DFT results

r²SCAN on r²SCAN+rVV10 geometries gives a C atom (in C2H5OSb; bonded to 2 H, O and C) of the adsorbed product of the step O-Sb(OEt)2* + H → O-Sb(OEt)* + EtOH (earlier: Sb(OEt)3 binds at O-H and loses OEt as EtOH) on α-cristobalite SiO2(101) with 4.9 single silanols per nm² (coverage 0.61 per nm²) (remark: the product may have lower forms; less sure, as electrons probably drifted into a level that the hole pulls down) a Bader charge of C (with the core hole, counting its charge) of -0.52 e and an adsorbate's gain of Bader electrons with the core hole (which overstates the charge transfer) of 0.09.